Calculated properties

## monoclinic SnSSe [No. 6], ultrathin sheet, 1 monolayer
PBE+D3 results
electron affinity χ: 5.44 eV

## CdO, (001) film, about 12 Å thick, with Mg for the outermost Cd
revPBE+D3(BJ) results
electron affinity χ: 4.23 eV

## rhombohedral ordered Mg₀.₇₅Zn₀.₂₅S [No. 166], (112̄0)-oriented surface, film thickness 7.3 Å
DFT-PBEsol results
electron affinity χ: 3.62 eV

## tetragonal hafnium(IV) oxide, (100)-oriented surface, film thickness 14.4 Å
rev-vdW-DF2 results
electron affinity χ: 2.38 eV
experiment: HfO2 (phase not stated): electron affinity 2.5 eV

## orthorhombic ordered Cd₀.₂Zn₀.₈S₀.₂Se₀.₈ [No. 44], (100)-oriented surface, film thickness 8.2 Å
DFT-PBE results
electron affinity χ: 4.00 eV

## YNbO4 [P2/c], (001) surface, 10.5 Å film
DFT-PBEsol results
electron affinity χ: 3.73 eV

## rhombohedral ordered InP₀.₅As₀.₅ [No. 160], (112̄0)-oriented surface, film thickness 8.6 Å
PBE+D3(BJ) results
electron affinity χ: 4.08 eV

## rhombohedral ordered In₀.₅Ga₀.₅Se₀.₅Te₀.₅ [No. 160], ultrathin sheet, 2 layers thick
PBE+D3(BJ) results
remark: doubtful
electron affinity χ: 4.53 eV

## Pt3SSe5 [R3], sheet, 1 layer
r2SCAN+rVV10 results
remark: doubtful
electron affinity χ: 4.55 eV

## trigonal CaAl₂PbSi [No. 156], (112̄0)-oriented surface, film thickness 8.7 Å
DFT-PBE results
electron affinity χ: 3.50 eV

## trigonal Ca₂PbF₆ [No. 164], (101̄0)-oriented surface, film thickness 3.5 Å
RPBE results
electron affinity χ: 3.09 eV

## zhangpeishanite (BaFCl), (100)-oriented surface, film thickness 4.4 Å
DFT (LDA) results
electron affinity χ: 2.17 eV

## rhombohedral InBNP [No. 160], (112̄0)-oriented surface, film thickness 10.2 Å
DFT-PBEsol results
electron affinity χ: 4.53 eV

## 4H-SnS2 [P63mc], sheet, 2 layers
PBE+D3 results
electron affinity χ: 5.32 eV
experiment: SnS2 (P-3m1): electron affinity 4.16 eV (single crystal, 300 K, slight surface contamination, possible band bending, XPS and IPES)

## KLiZnS2 [I-4m2], (100) surface, 5.9 Å film
DFT-PBEsol results
electron affinity χ: 3.12 eV

## monoclinic Al₂B₃P₅ [No. 8], (010)-oriented surface, film thickness 6.8 Å
HSE06@PBE results
electron affinity χ: 4.40 eV